| Crystal | Symmetry | Case | Functional | Remark | Result |
|---|---|---|---|---|---|
| wurtzite GaN with 12.5% Sc on the cation sublattice | - | zero stress, one Ga42Sc6N48 SQS supercell, best unconstrained minimum-energy path found for switching 48 f.u. | DFT (r2SCAN) | not checked against measurements | switching barrier 100.4 meV per formula unit |
| dissociation of adsorbed SiH4 into adsorbed SiH3 and H on Co/Si-terminated CoSi(100) with 20.5 preadsorbed Co atoms per nm² | - | supercell area of 1.17 nm² | RPBE//rev-vdW-DF2 | an adsorbed state may be short-lived; the barrier may be too low, as DFT didn't follow the whole path | reverse activation barrier from the separately adsorbed products 0.92 eV |
| pair of neutral Rh and Ir atoms in vacuum | - | unrestricted formalism, lowest electronic state obtained | scalar-relativistic LDA | unlike r2SCAN's | net number of unpaired spins (1.2 Å apart) 0.00; net number of unpaired spins (2 Å apart) 2 |
| monoclinic hafnium oxide | - | defect pair of an interstitial hydrogen atom and an interstitial nitrogen atom, charge +1, spin 1/2, about C1 symmetry, nucleus: Hf with 7 O at 2.03 to 2.30 Å and 1 N at 2.86 Å, 2.86 Å from the atom with the most spin | r2SCAN on HSE06 geometries | this charge is never the stable one; the isotropic part lacks core polarization | isotropic ¹⁷⁷Hf hyperfine coupling a 15.8 MHz; axial ¹⁷⁷Hf hyperfine coupling b (A∥ = a + 2b) 1.43 MHz |
| non-crystalline In–Ga–Zn oxide with [In]:[Ga]:[Zn] = 1:2:1 | - | O vacancy holding one H (charge 0; as H on metal; the missing O was bonded to 1 In and 2 Ga; nearest metals In at 1.5 Å, Ga at 1.8 Å, Zn at 2.3 Å, Ga at 2.8 Å and Zn at 3.7 Å) | HSE06 on r2SCAN geometries | not checked against measurements; a learned potential made the glass; this form is never the stable one in HSE06 | standard deviation of the whole ESR pattern from In, Ga and H hyperfine splittings 333.4 mT; standard deviation of the whole ESR pattern from In, Ga and H hyperfine splittings (without the nucleus that adds most) 19.1 mT; participation ratio of the spin (as a share of a cell of about 170 atoms) 0.044 |
| ordered Hf0.5Zr0.5O2 | P-1, #2 | interstitial nitrogen atom, atomically ordered alloy | hybrid DFT (HSE06) | the guest may have taken a host atom's site | distance from the N atom to its nearest neighbour, Zr (charge -3) 2.07 Å |
| gaseous Ru(CO)5 | - | 10 Pa in 100 Pa of N2 | unimolecular rate theory on PBE0-D3(BJ) | the same calculation in ωB97M-V missed its lab check on main-group rates | log10 of an upper bound on the total one-step unimolecular decomposition rate in s⁻¹ (100 °C) -1.1; log10 of an upper bound on the total one-step unimolecular decomposition rate in s⁻¹ (200 °C) 2.6; log10 of an upper bound on the total one-step unimolecular decomposition rate in s⁻¹ (300 °C) 4.4; log10 of an upper bound on the total one-step unimolecular decomposition rate in s⁻¹ (400 °C) 5.4; temperature at which an upper bound on the total one-step unimolecular decomposition rate reaches 0.01 s⁻¹ 85 °C |
| Si-N bond scission by aqueous HF in Si(NH2)3-NHSiF3 (a model cluster for Si3N4) | - | extra explicit waters: 3, etchant: 1 M, mechanism: associative | PBE0-D3(BJ)/SMD//B3LYP-D4 | this method missed its lab check | Gibbs energy of the fourth transition state relative to the separated reactants (Si-N breaks, 25 °C) 17.1 kJ/mol; Gibbs energy of the product complex relative to the separated reactants (25 °C) -66.3 kJ/mol |
| sublimation 1/2 Al2(C7H17N2O)2(Me)4(s) → AlC9H23N2O(g) (C7H17N2O has SMILES CN(C)CC([O-])CN(C)C) | - | molecular crystal, space group P-1, 1 formula unit per primitive cell, hypothetical packing copied from the In analogue, an ordered model of a disordered crystal | PBE0-D4//rev-vdW-DF2 | the same calculation in rev-vdW-DF2 missed its lab check on differences between like compounds | static sublimation energy (no vibrations) 122.5 kJ/mol; sublimation enthalpy at 298 K (estimated as the static energy minus 2RT) 117.6 kJ/mol |
| sinoite (disilicon dinitride oxide) | - | iron substitutional on silicon, charge +1, spin 3/2, about C1 symmetry, nucleus: Fe with 1 O at 1.74 Å and 3 N at 1.79 to 1.80 Å, part of the defect and with the most spin | hybrid DFT (HSE06) | transition-metal guests' couplings missed their lab check; the ground state is unsure; the orbital term is left out, and may be large | principal ⁵⁷Fe hyperfine value (smallest in size) -10.7 MHz; principal ⁵⁷Fe hyperfine value (middle in size) -12.7 MHz; principal ⁵⁷Fe hyperfine value (largest in size) -17.3 MHz; core-polarization part of the isotropic ⁵⁷Fe hyperfine coupling -32.9 MHz |
| amorphous In-Ga-Zn oxide (In:Ga:Zn = 3:1:1) | - | O atom (neighbours In at 2.09 Å (which has 4 O), In at 2.21 Å (6 O), In at 2.26 Å (6 O), In at 2.27 Å (4 O); 2.47 Å from the defect) at an O vacancy (charge +1; the missing O was bonded to 2 In and 2 Zn; nearest metals Zn at 1.7 Å, In at 2.1 Å, Zn at 2.3 Å, In at 2.4 Å and In at 3.8 Å) | DFT (r2SCAN) | not checked against measurements; a learned potential made the glass; it may ionize in a larger cell; this form is never the stable one in HSE06 | isotropic ¹⁷O hyperfine coupling -81.0 MHz; principal ¹⁷O hyperfine value (smallest in size) -68.0 MHz; principal ¹⁷O hyperfine value (middle in size) -69.0 MHz; principal ¹⁷O hyperfine value (largest in size) -105 MHz |
| the aqueous cleavage of the Hf-O bond of Hf(OH)3-OHf(OH)3 (a cluster model of HfO2) by HF2⁻ | - | 1 further explicit water, etchant at 1 mol/L, a path on which the metal first binds the new group | ωB97M-V/C-PCM//B3LYP-D4 | this method missed its lab check; includes the metal's uptake of water; the metal may hold too few waters; with so few waters the separated reactants lie too high, so the etchant seems too reactive; forms with a further bridge, which can be much lower, were left out | Gibbs energy of the fourth transition state relative to the separated reactants (Hf-O breaks, 25 °C) -117.1 kJ/mol; Gibbs energy of the product complex relative to the separated reactants (25 °C) -127.4 kJ/mol |
| clean Ru(0001) | - | reaction TaCl5 → TaCl4* + Cl* at a full inhibitor layer of aniline (bound by aniline → C6H6N* + ½ H2; 1.9 per nm²), surface cell area 1.57 nm², p = 10 Pa | transition-state theory on optB88-vdW//r2SCAN+rVV10 | not checked against measurements; a higher saddle may lie on the way; the inhibitors move aside, over an unknown barrier; with estimated vibrations | Arrhenius activation energy of the reaction from the adsorbed state (400 °C) 0.17 eV; log10 of the rate constant of the reaction from the adsorbed state in s⁻¹ (400 °C) 12.0; log10 of the reverse rate constant in s⁻¹ (400 °C) 9.1; log10 of the forward rate per site in s⁻¹, ignoring the reverse reaction (400 °C) 4.0 |
| bare, unpassivated (-111) surface of the monoclinic polymorph of ZrO2 | - | Cl atom (in ClMoO2; bonded to Mo) of the adsorbed product of the step MoO2Cl2 → MoO2Cl* + Cl*, surface concentration Γ = 0.75 nm⁻² | PBEsol ΔSCF on r2SCAN+rVV10 geometries | not checked against measurements; the product may have lower forms | core-level Cl 2p3/2 binding-energy shift (relative to Cl bonded to Mo in gaseous MoO2Cl2) -1.90 eV |
| amorphous SiO2 with 4.1 OH per nm² | - | reaction O-[C4H12NSi]* + AlMe2(OiPr) → O-AlMe(OiPr)* + [C4H12NSi]Me (AlMe2(OiPr) = isopropoxodimethylaluminium) at a full inhibitor layer of bis(dimethylamino)dimethylsilane (bound by SiMe2(NMe2)2 + H* → SiC4H12N* + C2H7N; 2.1 per nm²), 1.45 nm² cell, gas at 10 Pa | transition-state theory on r2SCAN+rVV10 | not checked against measurements; one patch of a glass that a learned potential made; the slab has a lower form; with estimated vibrations | log10 of the net rate per site in s⁻¹, ignoring competing reactions (150 °C) -12.1; log10 of the net rate per site in s⁻¹, ignoring competing reactions (250 °C) -10.3; log10 of the net rate per site in s⁻¹, ignoring competing reactions (350 °C) -9.2 |
| Nb5Te4 | I4/m | r2SCAN structure | DFT (PBEsol) | - | product ρλ of resistivity and mean free path (constant mean free path, along a) 31.5 ×10⁻¹⁶ Ω m²; product ρλ of resistivity and mean free path (constant mean free path, along c) 16.3 ×10⁻¹⁶ Ω m²; product ρλ of resistivity and mean free path (constant mean free path, from the conductivity's mean over directions) 24.0 ×10⁻¹⁶ Ω m² |